Calculated properties

According to r2SCAN+rVV10, the ligand transfer F* + BCl3 → Cl* + BFCl2, which hands Cl to a top Hf atom (originally bonded to 6 F) on amorphous HfOF2 (periodic surface cell, 1.39 nm² in area) (remark: this method missed its lab check on barriers; a lower path may exist; one site of one small amorphous model; the barrier may be largely the molecule's release from another site) has an activation energy from the adsorbed state of 0.54 eV, an E_TS relative to the separated reactants of -0.15 eV and a barrier for the reverse step, starting from the adsorbed products of 0.54 eV.

According to BEEF-vdW on rev-vdW-DF2 geometries, an ordered monolayer of the thiol C10H5F17S (R-SH → RS* + ½ H2, R = 1H,1H,2H,2H-perfluorodecyl) on clean Ni(111) (packing density 2.75 molecules/nm², 1 per supercell) (remark: this kind of calculation missed its lab check; such changes were mostly too negative) has a work function change upon coating of 0.11 eV.

According to PBEsol, a (001) BaTiO3/BaSnO3 perovskite SL (alternating 2 and 2 cation layers, stress-free, Amm2 symmetry) (remark: not checked against measurements; its symmetry isn't settled; a negative frequency is imaginary) has a min. optical phonon freq. at Γ (40 atoms/cell, no NAC) of -20 cm-1 and a highest zone-centre optical phonon frequency in the 40-atom cell without LO-TO splitting of 764 cm-1.

At the r2SCAN with HSE06 band edges level, interstitial Ag in BN (F-43m) (in the growth that favours it most, with chemical potentials relative to the elements of 0 eV for Ag) (remark: a lower state may be missing; not converged with the cell's size; the guest may have taken a host atom's site; not checked against measurements) shows a defect formation energy ΔH_D,q (q = +1, E_F = E_V) of 16.79 eV, a defect formation energy ΔH_D,q (q = -1, E_F = E_V) of 23.01 eV and a formation energy ΔE_f with the Fermi level at the center of the bandgap of 19.68 eV.

According to DD-PBE0 on HSE06 geometries, Au on Si's site next to interstitial Fe in diamond cubic Si (Fd-3m) (charge +1, spin 1, about Cs symmetry, nucleus: Si with 3 Si at 2.34 to 2.35 Å, 1 Au at 2.48 Å and 1 Fe at 2.85 Å, 2.85 Å from the atom with the most spin) (remark: may be spin-contaminated) has a net spin within the atom's Voronoi cell of -0.161 electrons.

According to r²SCAN, an O atom (bonded to 2 In and 1 Ga; to 3 In and 1 Ga without the defect; 2.47 Å from the defect) at interstitial H (charge +1; as a hydroxyl; nearest metals In at 2.5 Å, In at 2.6 Å, In at 2.8 Å, Ga at 2.9 Å and In at 3.0 Å) in amorphous In-Ga-O with In:Ga = 2:1 (remark: not checked against measurements; a learned potential made the glass; includes a lasting rearrangement of the glass; without the cell's charged background, about 0.2 eV higher per unit of positive charge; with the core hole its sign may differ) has an initial-state O 1s binding energy relative to the average for oxygen in the defect-free film of 0.43 eV and an O 1s binding energy shift in the initial-state approximation, relative to the same atom without the defect of 0.32 eV.

At the r2SCAN+rVV10 level, a zero-bias junction of FE HfO2(001) (Pca2_1) with O-terminated RuO2(100) on both sides (8 cation planes thick, rutile RuO2 strained to fit the film, abrupt single-domain model, polarization counted from cubic fluorite, polarized from bottom to top, with one O moved from the film's outermost layer into the electrode at the bottom interface, one per 79 Å², neutral cell) (remark: this method missed its lab check; an electrode reconstructed) shows an energy to transfer that O atom into the electrode of 3.84 eV.

At the DD-PBE0 on r2SCAN geometries level, an extra W atom in amorphous GeS2 (Fermi level at mid-gap) (remark: not checked against measurements; a learned potential made the glass; no lower charge was tried; the guest binds to a flaw of the glass in some cells) shows a thermodynamically stable charge state of 0.00 e.

At the r2SCAN on HSE06 geometries level, the titanium-vacancy pair (Ti_Zr–V_O) in m-ZrO2 (charge 0, spin 1, on the O site with 3 Zr at a mean 2.09 Å, about C1 symmetry, nucleus: Zr with 6 O at 2.04 to 2.16 Å, 4.14 Å from the atom with the most spin) shows a net spin within the atom's Voronoi cell of 0.145 electrons.

According to r²SCAN, a single O vacancy in the near-interface region of an amorphous SiO2/(-201)-oriented β-Ga2O3 structure (1.7 Å into the β-Ga2O3 from interface 1, total charge 0, reaction: the O vacancy + H2 → 2 H on its cations) (remark: one path at one site in one model; the start was held apart, and is no minimum; not checked against measurements) has a ΔE_IS vs. neutral site + H2(g) of 1.30 eV.

According to PBEsol on rescaled r2SCAN geometries, an unsupported 0.4-nm-thick nanosheet with (11-20) faces, made of Ni2Al3 (#164) (2-layer slab) (remark: this method missed its lab check on elements' work functions) has a work function Φ of 4.67 eV.

At the G0W0@ωB97X-D3(BJ)//ωB97X-D3(BJ) level, gaseous Ir(Me-amd)(CO) (name: carbonyl(N,N'-dimethylacetamidinato)iridium) (remark: not checked against measurements) shows an electron binding energy of occupied level 7, numbered downward from the highest with degenerate levels taken together of 12.1 eV, an electron binding energy of occupied level 8, numbered downward from the highest with degenerate levels taken together of 12.3 eV, an electron binding energy of occupied level 9, numbered downward from the highest with degenerate levels taken together of 14.2 eV, an electron binding energy of occupied level 10, numbered downward from the highest with degenerate levels taken together of 14.6 eV, an electron binding energy of occupied level 11, numbered downward from the highest with degenerate levels taken together of 14.8 eV and an electron binding energy of occupied level 12, numbered downward from the highest with degenerate levels taken together of 14.9 eV.